{"formula": "KRb2I3Br6", "sg": "No. 12", "xc": "PET-OMAD-S (machine-learned potential)", "isotropic shear modulus μ (Hill approximation) [GPa]": 3.19, "Young's modulus E in the Hill approximation [GPa]": 8.77, "Poisson's ratio νH in the Hill approximation": 0.374, "polycrystalline longitudinal sound velocity [km/s]": 1.963, "speed of sound (shear waves, polycrystal) [km/s]": 0.881, "elastic Debye temperature θD [K]": 89.59}
{"formula": "InIrPdCa2", "sg": "No. 62", "xc": "PET-OMat-S (machine-learned potential)", "isotropic shear modulus μ (Hill approximation) [GPa]": 28.22, "Young's modulus E in the Hill approximation [GPa]": 74.47, "highest Γ-point phonon frequency of the simulation cell [cm^-1]": 202.3, "total energy with respect to the Pmmn configuration with 0% unlike-atom pairs [meV per atom]": 15.59, "Poisson's ratio νH in the Hill approximation": 0.320, "polycrystalline longitudinal sound velocity [km/s]": 3.853}
{"formula": "LaScO", "sg": "P4/nmm", "case": "on the lattice of LaAlO", "xc": "MACE-MPA-0 (machine-learned potential)", "isotropic shear modulus μ (Hill approximation) [GPa]": 14.66, "Young's modulus E in the Hill approximation [GPa]": 39.47, "second-order elastic constant C11 [GPa]": 63.78, "second-order elastic constant C12 [GPa]": 47.51, "second-order elastic constant C13 [GPa]": 24.86, "second-order elastic constant C33 [GPa]": 66.74}
{"formula": "Co3Cu7", "sg": "C2/m", "xc": "EAM (force field)", "isotropic shear modulus μ (Hill approximation) [GPa]": 56.91, "Young's modulus E in the Hill approximation [GPa]": 148.6, "Poisson's ratio νH in the Hill approximation": 0.305, "polycrystalline longitudinal sound velocity [km/s]": 4.779, "speed of sound (shear waves, polycrystal) [km/s]": 2.530, "elastic Debye temperature θD [K]": 371.8}
{"formula": "InCaBr3", "sg": "No. 160", "xc": "DFT-PBEsol", "isotropic shear modulus μ (Hill approximation) [GPa]": 7.83, "Young's modulus E in the Hill approximation [GPa]": 20.50, "second-order elastic constant C11 [GPa]": 29.10, "second-order elastic constant C12 [GPa]": 12.19, "second-order elastic constant C13 [GPa]": 13.94}
{"formula": "CuGdMg2", "sg": "No. 139", "xc": "MACE-MPA-0 (machine-learned potential)", "isotropic shear modulus μ (Hill approximation) [GPa]": 14.14, "Young's modulus E in the Hill approximation [GPa]": 38.62, "highest Γ-point phonon frequency of the simulation cell [cm^-1]": 234.8, "Poisson's ratio νH in the Hill approximation": 0.366, "polycrystalline longitudinal sound velocity [km/s]": 3.580, "speed of sound (shear waves, polycrystal) [km/s]": 1.647}
{"formula": "Al2GaIn3N6", "sg": "No. 1", "xc": "PET-MAD-S 1.6 (machine-learned potential)", "isotropic shear modulus μ (Hill approximation) [GPa]": 84.04, "Young's modulus E in the Hill approximation [GPa]": 215.8, "highest Γ-point phonon frequency of the simulation cell [cm^-1]": 722.0, "total energy with respect to the Pm configuration with 50% unlike-atom pairs [meV per atom]": 0.043, "Poisson's ratio νH in the Hill approximation": 0.284, "theoretical Vickers hardness (Hv, empirical model) [GPa]": 12.69}
{"formula": "Co8Ta", "sg": "No. 139", "xc": "EAM (force field)", "isotropic shear modulus μ (Hill approximation) [GPa]": 67.35, "Young's modulus E in the Hill approximation [GPa]": 180.4, "second-order elastic constant C11 [GPa]": 288.4, "second-order elastic constant C12 [GPa]": 102.8, "second-order elastic constant C13 [GPa]": 165.6, "second-order elastic constant C33 [GPa]": 237.5}
{"formula": "ordered In0.25Al0.75Se", "sg": "No. 186", "xc": "MACE-MPA-0+D3(BJ) (machine-learned potential)", "isotropic shear modulus μ (Hill approximation) [GPa]": 17.38, "Young's modulus E in the Hill approximation [GPa]": 44.20, "second-order elastic constant C11 [GPa]": 68.28, "second-order elastic constant C12 [GPa]": 25.48, "second-order elastic constant C13 [GPa]": 15.49, "second-order elastic constant C33 [GPa]": 47.98}
{"formula": "LaCoZn", "sg": "P-62m", "xc": "SevenNet-0 (machine-learned potential)", "isotropic shear modulus μ (Hill approximation) [GPa]": 13.72, "Young's modulus E in the Hill approximation [GPa]": 38.73, "second-order elastic constant C11 [GPa]": 79.55, "second-order elastic constant C12 [GPa]": 61.18, "second-order elastic constant C13 [GPa]": 69.75, "second-order elastic constant C33 [GPa]": 116.0}
{"formula": "ordered Cd0.25Hg0.75S", "sg": "No. 215", "case": "in the MgHg3S4 lattice", "xc": "MACE-MPA-0 (machine-learned potential)", "isotropic shear modulus μ (Hill approximation) [GPa]": 13.61, "Young's modulus E in the Hill approximation [GPa]": 37.86, "second-order elastic constant C11 [GPa]": 66.03, "second-order elastic constant C12 [GPa]": 53.76, "second-order elastic constant C44 [GPa]": 23.02, "Poisson's ratio νH in the Hill approximation": 0.391}
{"formula": "Sb4SSe5", "sg": "C2/m", "xc": "PET-OMAD-S (machine-learned potential)", "isotropic shear modulus μ (Hill approximation) [GPa]": 17.27, "Young's modulus E in the Hill approximation [GPa]": 43.90, "Poisson's ratio νH in the Hill approximation": 0.271, "polycrystalline longitudinal sound velocity [km/s]": 3.136, "speed of sound (shear waves, polycrystal) [km/s]": 1.758, "elastic Debye temperature θD [K]": 193.8}